crystal, symmetry, system, method, remark, result
S in place of Ru at the RuAl(110) / TiN(111) (Ti-terminated) coincidence interface, -, "areal solute density 1/1.64 nm⁻², commensurate 13:21 surface cells, θ = 11.3°, ε(TiN) = 1.7%, -1.2%", PBEsol, "the same calculation in r2SCAN missed its lab check; an idealized interface, with no sites tried inside the TiN; the conductor would break within itself first", "Rice-Wang change in work of separation per solute atom, solute on the TiN fracture surface (negative if embrittling) -2.96 eV"
MgO, Fm-3m, "Rh on Mg's site, charge +1, no free-carrier scattering", r²SCAN + T-matrix and Boltzmann transport, this method missed its lab check on dopants that give free carriers; the defect's scattering is probably a little low, defect concentration for a 10% reduction in lattice thermal conductivity at room temperature 3.2e+19 per cm³; defect concentration for a 50% reduction in lattice thermal conductivity at room temperature 5.1e+20 per cm³
"GaN(0001), with OH on three in four of the top Ga atoms and H2O on the rest", -, "reaction O-H* + MoO2Cl2 → O-MoO2Cl* + HCl (first ligand exchange), surface cell area 1.05 nm²", ωB97M-V//r²SCAN+rVV10, r2SCAN+rVV10 missed its lab check on barriers; a higher saddle may lie on the way; a lower path may exist; other bonds change too; the polar slab has an unscreened field, "barrier height referenced to the adsorbed state 1.87 eV; apparent activation energy (TS relative to the separated reactants) 0.64 eV; E_b,rev referenced to the adsorbed products 1.18 eV; overall energy barrier including desorption (largest rise from any state to a later one) 1.87 eV"
amorphous InGaZnO4 of low density (4.75 g/cm³), -, "In atom (bonded to 5 O; 2.56 Å from the defect) at an O vacancy (charge +2; the missing O was bonded to 3 In; nearest metals In at 2.2 Å, In at 2.3 Å, In at 2.6 Å, Ga at 3.3 Å and Zn at 3.7 Å)", r2SCAN, "such values missed their lab check, which had only other elements; a learned potential made the glass; includes a lasting rearrangement of the glass", ¹¹⁵In quadrupolar coupling constant C_Q 356 MHz; asymmetry parameter η of the electric field gradient tensor 0.41
amorphous oxide of Ga and Zn in the atomic ratio 5:1, -, "O atom (bonded to 2 Ga and 1 Zn; 2.69 Å from the defect) at interstitial H (charge -1; as a hydroxyl; nearest metals Ga at 2.5 Å, Ga at 2.6 Å, Ga at 2.6 Å, Ga at 2.7 Å and Ga at 2.8 Å)", r2SCAN, "such values missed their lab check; a learned potential made the glass; metals trap two of the electrons, and in HSE06 such forms are almost never as stable as charge +1; the sign means little, as η is near 1", ¹⁷O quadrupolar coupling constant C_Q 4.01 MHz; asymmetry parameter η of the electric field gradient tensor 0.92
gas-phase ion-pair formation e⁻ + SiCl3(StBu) → SiCl3⁻ + StBu⁺ (rearranged) + e⁻, -, -, ωB97M-V//ωB97X-D3(BJ), not checked against measurements, minimum energy thermochemically required for the reaction at 0 K 7.08 eV
methylated amorphous SiO2 with 2.8 Si-CH3/nm² and 1.4 OH/nm² (model of SiOCH), -, "trimethylaluminium adsorbed, 1.45 nm² surface unit cell", transition-state theory on HSE06-D3(BJ)//r²SCAN+rVV10, not checked against measurements; one patch of a glass that a learned potential made; the slab may have a lower form, Arrhenius activation energy of molecular desorption at 250 °C 0.92 eV; log10 of the rate coefficient for molecular desorption in s⁻¹ at 150 °C 6.9; log10 of the rate coefficient for molecular desorption in s⁻¹ at 250 °C 9.1; log10 of the rate coefficient for molecular desorption in s⁻¹ at 350 °C 10.5; log10 of the rate coefficient for molecular desorption in s⁻¹ at 450 °C 11.5
rutile-type TiO2 with 2 substitutional B on the Ti sublattice and 1 vacancy on the O sublattice per 12-formula-unit cell, -, "lowest-energy configuration in the search, zero-stress geometry, symmetry P1, a ≤ b along the parent rutile axes", PBEsol, "not checked against measurements; the rutile cell is partly reconstructed; the rutile cell can't hold a distortion that may lower it; the cell is polar, so this may be a frozen ferroelectric's response; undoped rutile TiO2 comes out much too soft; includes local shifts around the defects", ionic polarization calculated from formal charges 22.5 μC/cm²
otherwise H-terminated Ge(110), -, "band of the Ge-H stretch of GeH bonded to three Ge (one mode per cell) at the reacting site after the step GeH3* → GeH* + H2(g) (at two bonded surface atoms (Ge-GeH3 and Ge-H)), 1.4 nm² supercell", r²SCAN+rVV10, the product may have lower forms, mean length of the bonds involved in the stretch 1.540 Å; bond-parallel Cartesian force constant k_∥ between the two bonded atoms 15.1 eV/Å²
β-Si3N4, #176, "substitutional Nb on the Si site (Nb_{Si}), total magnetic moment 2 μB for q = -1 and 1 μB for q = -2", DD-r²SCAN, -, transition level ε(−1/−2) measured from the VBM 5.86 eV; transition level ε(−1/−2) measured down from the CBM 1.09 eV
the reaction SiF3I* → SiF2I* + F* on Si-terminated tetragonal WSi2(112), -, -, RPBE//rev-vdW-DF2, not checked against measurements, ΔE_rxn (species adsorbed separately) -1.11 eV
Si, -, "N–C defect pair (N_{Si}–C_{i}), lowest-energy configuration for each charge state", HSE06, -, "defect level E(+1/0) − E_v, hydrostatic strain with ΔV/V₀ = -1.5% 0.404 eV; defect level E(+1/0) − E_v, hydrostatic strain with ΔV/V₀ = +1.5% 0.443 eV; defect level (+1/0) above E_v with -2% biaxial strain in the (001) plane, in the energetically preferred orientation 0.292 eV; defect level (+1/0) above E_v with +2% biaxial strain in the (001) plane, in the energetically preferred orientation 0.288 eV; defect level E(+1/0) − E_v in the most stable orientation, uniaxially stressed along [110] to -1% strain 0.345 eV; defect level E(+1/0) − E_v in the most stable orientation, uniaxially stressed along [110] to +1% strain 0.389 eV"
H2PO4⁻-induced splitting of the Si–N bond of the water-solvated silicon nitride cluster SiF3-N(SiH3)2, -, "explicit solvation by 3 further H2O, 1 mol dm⁻³ etchant, by an associative mechanism", ωB97M-V/SMD//B3LYP-D4, this method missed its lab check, "electronic energy ΔE of the prereaction complex referenced to the free reactants -30.7 kJ/mol; TS1 electronic energy relative to the free reactants (Si-O bond forms) -30.3 kJ/mol; ΔE_el (separated reactants → INT1 adduct) -30.4 kJ/mol; relative electronic energy of TS2 (H transfer, separated reactants as zero) -26.4 kJ/mol; ΔE_el(separated reactants → adduct IM2) -89.1 kJ/mol; electronic energy of the third transition state (formation of the Si–O bond) with respect to the isolated reactants -54.5 kJ/mol"
gaseous Pd(allyl)(NH2)⁻, -, "doublet, anion of: (allyl)(amido)palladium", ωB97X-D3(BJ), -, Hirshfeld charge on Pd 0.33 e; net Hirshfeld charge on the allyl ligand -0.75 e; sum of Hirshfeld atomic charges in the amido ligand -0.58 e; Hirshfeld spin population on the Pd atom 0.57; Hirshfeld spin population on the allyl ligand 0.33; spin population of the amido fragment from Hirshfeld analysis 0.10
TiSi2, #70, "freestanding nanowire (growth direction [010], diameter 0.95 nm), axes chosen so that a < b < c, 42-atom Ti14Si28 repeat unit", r2SCAN, not checked against measurements; partly reconstructed from the ideal cut, per-atom excess energy E_exc vs. bulk (0 K) 0.705 eV per atom; excess energy per unit nominal surface area at 0 K 1.93 J/m²
gas-phase dissociative electron attachment e⁻ + HfH(NMe2)2 → Hf(NMe2)2 + H⁻, -, -, PBE0-D3(BJ)//ωB97X-D3(BJ), not checked against measurements, minimum energy thermochemically required for the reaction at 0 K 2.46 eV
gas-phase ion-pair formation e⁻ + Nb(NtBu)(OH)3 → Nb(OH)3⁻ + NtBu⁺ (rearranged) + e⁻, -, -, ωB97M-V//ωB97X-D3(BJ), not checked against measurements, minimum energy thermochemically required for the reaction at 0 K 11.20 eV
amorphous Al2O3 with 7.2 OH per nm², -, "reaction O-H* + Ta(NMe2)5 → O-Ta(NMe2)4* + HNMe2 (Ta(NMe2)5 = pentakis(dimethylamido)tantalum), 1.11 nm² cell", r²SCAN+rVV10, this method missed its lab check on barriers; one patch of a glass that a learned potential made; other bonds change too; the slab has a lower form, apparent barrier (transition state vs. separated reactants) -1.25 eV
Sn substituting for Si at the (110) twin boundary in MnP-type NiSi, -, one solute atom per 0.68 nm², r2SCAN, not checked against measurements; the fracture surfaces are metastable, "Rice-Wang change in cleavage work per impurity atom (negative when embrittling), impurity at its minimum-energy site on either cleaved surface -1.62 eV; areal change in separation energy caused by the solute, for the most favorable site on either fracture surface -0.38 J/m²; free-surface segregation energy ΔE_seg^FS in NiSi, relative to the solute on a substitutional bulk site, for the most stable site on either fracture surface (negative = segregation favored) -1.74 eV"
second transition state in the aqueous oxidation of the Si-Si bond of SiH2(OH)-SiH2CH3 (a cluster model of carbon-doped silicon) by HO2⁻, -, "3 further explicit waters, etchant at 1 mol/L, multistep oxidation; at this point: Si-O forms, Si-Si breaks, O-O breaks and H transfer", ωB97M-V/SMD//B3LYP-D4, -, WBI(Si–Si_leaving) 0.73; q_IAO(central Si) 0.99 e; net atomic charge of the leaving Si from IAO population analysis 0.54 e
"p(2×2)-O/Ir(111) (0.25 ML, fcc hollow)", -, "Si atom (in SiH2; bonded to 2 H, and to O and Ir of the surface) of reacted SiH4 (split into SiH2 (on Ir and O) and 2 × H (on Ir)), areal coverage of 0.98 per square nanometer", r²SCAN+rVV10, other products may be lower, length of the Si–H bond 1.48 Å; distance from adsorbate Si to the bonded surface O atom 1.68 Å; distance from adsorbate Si to the bonded surface Ir atom 2.38 Å; height relative to the topmost heavy atom of the surface before adsorption 1.0 Å
gaseous SiH2FBr, -, name: bromofluorosilane, ωB97M-V//ωB97X-D3(BJ), -, silicon 3p content of the orbital containing the added electron in the relaxed negative ion 49 %; bromine 4p content of the orbital containing the added electron in the relaxed negative ion 20 %; silicon 3s content of the orbital containing the added electron in the relaxed negative ion 18 %; fluorine 2p content of the orbital containing the added electron in the relaxed negative ion 7 %; RMS radius of the excess-electron orbital in the relaxed anion 1.9 Å
W_Ga near the a-HfO2/a-InGaZnO4 interface, -, "d_int = 2.8 Å (in a-InGaZnO4, from interface #1)", TASK, one site in one model; a metastable level in HSE06; the glass itself may hold the carrier; the same calculation in HSE06 missed its lab check, "ε(+3/+2) − E_VBM, a-InGaZnO4 2.16 eV; ε(+2/+1) − E_VBM, a-InGaZnO4 2.09 eV"
gas-phase dissociative ionization e⁻ + CH2=CMeCOOMe → CH3C(CH2)CO + OCH3⁺ (rearranged) + 2 e⁻, -, parent molecule: methyl methacrylate, r²SCAN-D4//ωB97X-D3(BJ), -, minimum energy thermochemically required for the reaction at 0 K 11.39 eV